compound, symmetry, system, theory, remark, intragranular κ_lat along the a axis (grain size 100 nm) [W m⁻¹ K⁻¹], κL along b in a single 100 nm grain [W m⁻¹ K⁻¹], "single-grain lattice thermal conductivity κl (c axis, 100 nm grain) [W m⁻¹ K⁻¹]"
8H-BaMnO3, P63/mmc, at 300 K, r²SCAN+U, -, 2.7, 2.7, 3.9
CaMg2N2, P-3m1, at a temperature of 600 K, r2SCAN, -, 6.3, 6.3, 5.2
Hf2FePtSb2, I-42d, at a temperature of 300 K, r2SCAN, -, 5.7, 5.7, 5.0
NiCrO4·H2O, C2/c, at 300 K, r²SCAN+U, -, 3.4, 3.2, 2.2
Ag2Al2Te3Se, C2, at 300 K, r²SCAN+rVV10, -, 0.74, 0.77, 0.78
La3AgSnS7, P63, at a temperature of 300 K, r2SCAN, -, 0.94, 0.94, 1.6
Sr2Pt3O8, R-3m, at a temperature of 600 K, r2SCAN, -, 7.4, 7.4, 3.6
LaScGe2O7, C2, at 300 K, r2SCAN, -, 3.1, 2.2, 3.0
Ca3PbH2, Cmcm, at 600 K, r2SCAN, -, 0.88, 0.69, 1.3
YNbN2, P63/mmc, at a temperature of 600 K, r2SCAN, -, 24, 24, 13
Mg2Se3O8, C2/c, at a temperature of 300 K, r2SCAN, -, 1.7, 1.1, 1.7
Ca2BN2Cl, Pnma, at 600 K, r2SCAN, -, 1.5, 2.6, 1.4
AgBS2, I-42d, at a temperature of 300 K, r2SCAN, -, 2.4, 2.4, 2.1
melilite-type Sr2MgSi2O7, -, at a temperature of 300 K, r2SCAN, -, 2.4, 2.4, 1.7
LaY3Sc4O12, Pm, at 600 K, r2SCAN, -, 1.7, 1.6, 1.7
LiPN2, I-42d, at 300 K, r2SCAN, -, 23, 23, 24
BiNi2BP2O10, P21/m, at a temperature of 600 K, r²SCAN+U, -, 1.5, 1.5, 1.7
PrHo3S6, P21/m, at a temperature of 300 K, r2SCAN, -, 1.6, 3.2, 2.1
Sc2Te, Pnma, at a temperature of 600 K, r2SCAN, "metallic, and in good metals electrons carry most of the heat; the lattice part leaves out scattering by electrons, so may be too high", 0.77, 1.3, 0.93
Cu2HgO4, I41/a, at 600 K, r2SCAN, -, 2.0, 2.0, 2.9
SrDy2O4, Pnma, at a temperature of 300 K, r2SCAN, -, 2.1, 5.5, 2.1
α-Y2Si2O7, -, at a temperature of 600 K, r2SCAN, -, 1.5, 1.5, 1.4
RaFe2Se4, I4/m, at 300 K, r²SCAN+rVV10, -, 0.58, 0.58, 2.3
NaGdCl4, P-1, at 300 K, r²SCAN+rVV10, -, 0.68, 0.81, 0.64